{"compound": "amorphous InZnO_x (In/Zn = 1/1)", "system": "O atom (bonded to 2 In and 2 Zn at 1.96 to 2.25 Å), defect-free quenched configuration #3", "method": "HSE06 on r2SCAN geometries", "remark": "such values missed their lab check; a learned potential made the glass", "quadrupole coupling C_Q of ¹⁷O [MHz]": 4.00}
{"compound": "amorphous phase of InGaZnO4 (3 K/ps quench)", "system": "O atom (bonded to 1 In, 1 Ga and 1 Zn; 2.69 Å from the defect) at an O vacancy (charge 0; the missing O was bonded to 1 Ga and 2 Zn; nearest metals Ga at 1.4 Å, Zn at 1.8 Å, Zn at 1.9 Å, Ga at 2.9 Å and Ga at 3.0 Å)", "method": "HSE06 on r2SCAN geometries", "remark": "such values missed their lab check; a learned potential made the glass", "quadrupole coupling C_Q of ¹⁷O [MHz]": 5.33}
{"compound": "amorphous Ga2O3", "system": "O atom (bonded to 3 Ga; 3.48 Å from the defect) at interstitial H (charge -1; as H on metal; nearest metals Ga at 1.5 Å, Ga at 2.9 Å, Ga at 2.9 Å, Ga at 3.0 Å and Ga at 3.3 Å)", "method": "r2SCAN", "remark": "such values missed their lab check; a learned potential made the glass; usually not the lowest form at this charge", "quadrupole coupling C_Q of ¹⁷O [MHz]": 4.28, "field-gradient asymmetry η": 0.47}
{"compound": "a-InGaZnO (In:Ga:Zn = 1:3:2)", "system": "O atom (bonded to 2 Ga and 1 Zn; 3.87 Å from the defect) at an O vacancy holding two H (charge +2; as one H on metal and a hydroxyl; the missing O was bonded to 2 Ga and 1 Zn; nearest metals Ga at 1.9 Å, Ga at 2.0 Å, Zn at 2.9 Å, Ga at 3.3 Å and Ga at 3.3 Å)", "method": "LAK on r2SCAN geometries", "remark": "such values missed their lab check; a learned potential made the glass", "quadrupole coupling C_Q of ¹⁷O [MHz]": 3.75}
{"compound": "a-InGaZnO (In:Ga:Zn = 2:1:2)", "system": "O atom (bonded to 2 In, 1 Ga and 1 Zn; 3.97 Å from the defect) at interstitial H (charge -1; as H on metal; nearest metals Ga at 1.7 Å, Ga at 1.8 Å, In at 2.7 Å, Zn at 3.0 Å and Ga at 3.3 Å)", "method": "LAK on r2SCAN geometries", "remark": "such values missed their lab check; a learned potential made the glass; usually not the lowest form at this charge", "quadrupole coupling C_Q of ¹⁷O [MHz]": -2.03}
{"compound": "a-InGaZnO (In:Ga:Zn = 2:1:1)", "system": "O atom (bonded to 2 In and 1 Zn; 3.13 Å from the defect) at an O vacancy holding one H (charge +1; as H on metal; the missing O was bonded to 2 Ga and 1 Zn; nearest metals Ga at 1.8 Å, Zn at 1.9 Å, Ga at 2.6 Å, Ga at 2.7 Å and Ga at 3.7 Å)", "method": "HSE06 on r2SCAN geometries", "remark": "such values missed their lab check; a learned potential made the glass", "quadrupole coupling C_Q of ¹⁷O [MHz]": 4.57}
{"compound": "amorphous InZnO_x (In/Zn = 1/5)", "system": "O atom (bonded to 1 In and 3 Zn; 2.95 Å from the defect) at an O vacancy holding one H (charge -1; as H on metal; the missing O was bonded to 4 Zn; nearest metals Zn at 1.8 Å, Zn at 1.9 Å, Zn at 2.2 Å, Zn at 2.8 Å and Zn at 3.4 Å)", "method": "r2SCAN", "remark": "such values missed their lab check; a learned potential made the glass; it may ionize in a larger cell; metals trap two of the electrons, and in HSE06 such forms are almost never as stable as charge +1", "quadrupole coupling C_Q of ¹⁷O [MHz]": -2.57, "field-gradient asymmetry η": 0.84}
{"compound": "a-InGaZnO (In:Ga:Zn = 3:1:1)", "system": "O atom (bonded to 2 In and 1 Ga at 1.88 to 2.16 Å), defect-free quenched configuration #4", "method": "r2SCAN with semicore states", "remark": "such values missed their lab check; a learned potential made the glass", "quadrupole coupling C_Q of ¹⁷O [MHz]": -3.85}
{"compound": "a-InGaZnO (In:Ga:Zn = 10:1:1)", "system": "O atom (bonded to 4 In; 2.27 Å from the defect) at interstitial H (charge -1; as a hydroxyl; nearest metals In at 2.4 Å, In at 2.5 Å, In at 2.5 Å, In at 2.6 Å and In at 3.1 Å)", "method": "r2SCAN", "remark": "such values missed their lab check; a learned potential made the glass; it may ionize in a larger cell; metals trap two of the electrons, and in HSE06 such forms are almost never as stable as charge +1; includes a lasting rearrangement of the glass", "quadrupole coupling C_Q of ¹⁷O [MHz]": 2.14, "field-gradient asymmetry η": 0.18}
{"compound": "amorphous In2O3", "system": "O atom (bonded to 4 In; 3.23 Å from the defect) at an O vacancy (charge +2; the missing O was bonded to 4 In; nearest metals In at 2.3 Å, In at 2.5 Å, In at 2.5 Å, In at 2.6 Å and In at 3.1 Å)", "method": "r2SCAN", "remark": "such values missed their lab check; a learned potential made the glass", "quadrupole coupling C_Q of ¹⁷O [MHz]": 2.29, "field-gradient asymmetry η": 0.85}
{"compound": "a-InGaZnO (In:Ga:Zn = 2:3:1)", "system": "O atom (bonded to 2 In, 1 Ga and 1 Zn; 3.98 Å from the defect) at interstitial H (charge -1; as a hydroxyl; nearest metals Ga at 2.3 Å, Ga at 2.4 Å, Ga at 2.5 Å, In at 2.5 Å and In at 2.8 Å)", "method": "HSE06 on r2SCAN geometries", "remark": "such values missed their lab check; a learned potential made the glass; it may ionize in a larger cell; metals trap two of the electrons, and in HSE06 such forms are almost never as stable as charge +1", "quadrupole coupling C_Q of ¹⁷O [MHz]": -3.50}
{"compound": "amorphous In-Ga-Zn oxide (In:Ga:Zn = 1:1:4)", "system": "O atom (bonded to 1 In, 1 Ga and 1 Zn; to 1 In, 1 Ga and 2 Zn without the defect; 2.37 Å from the defect) at an O vacancy (charge +2; the missing O was bonded to 2 In and 2 Zn; nearest metals Zn at 2.4 Å, In at 2.4 Å, In at 2.4 Å, Zn at 2.9 Å and Zn at 3.4 Å)", "method": "LAK on r2SCAN geometries", "remark": "such values missed their lab check; a learned potential made the glass", "quadrupole coupling C_Q of ¹⁷O [MHz]": 4.85}
{"compound": "a-InGaZnO (In:Ga:Zn = 3:1:2)", "system": "O atom (bonded to 2 In and 1 Zn at 1.90 to 2.05 Å), defect-free quenched configuration #5", "method": "r2SCAN with semicore states", "remark": "such values missed their lab check; a learned potential made the glass", "quadrupole coupling C_Q of ¹⁷O [MHz]": 5.63}
{"compound": "amorphous In-Ga-Zn oxide (In:Ga:Zn = 2:2:1)", "system": "O atom (bonded to 1 Ga and 2 Zn; to 2 Ga and 2 Zn without the defect; 3.03 Å from the defect) at interstitial H (charge -1; as H on metal; nearest metals Ga at 1.6 Å, Ga at 2.4 Å, Zn at 2.5 Å, Zn at 3.0 Å and In at 3.5 Å)", "method": "HSE06 on r2SCAN geometries", "remark": "such values missed their lab check; a learned potential made the glass; usually not the lowest form at this charge; includes a lasting rearrangement of the glass", "quadrupole coupling C_Q of ¹⁷O [MHz]": 4.01}
{"compound": "amorphous InGaO_x (In/Ga = 3/1)", "system": "O atom (bonded to 1 In and 2 Ga; 2.72 Å from the defect) at an O vacancy (charge 0; the missing O was bonded to 2 In and 2 Ga; nearest metals Ga at 1.8 Å, In at 1.9 Å, Ga at 2.2 Å, In at 2.7 Å and Ga at 3.3 Å)", "method": "r2SCAN", "remark": "such values missed their lab check; a learned potential made the glass; it may ionize in a larger cell", "quadrupole coupling C_Q of ¹⁷O [MHz]": 4.79, "field-gradient asymmetry η": 0.24}
{"compound": "amorphous In-Ga oxide (In:Ga = 1:2)", "system": "O atom (bonded to 1 In and 2 Ga; 2.65 Å from the defect) at an O vacancy holding two H (charge 0; as two H on metals; the missing O was bonded to 1 In and 2 Ga; nearest metals Ga at 1.9 Å, In at 2.4 Å, In at 3.1 Å, Ga at 3.3 Å and Ga at 3.4 Å)", "method": "HSE06 on r2SCAN geometries", "remark": "such values missed their lab check; a learned potential made the glass; includes a lasting rearrangement of the glass", "quadrupole coupling C_Q of ¹⁷O [MHz]": 5.18}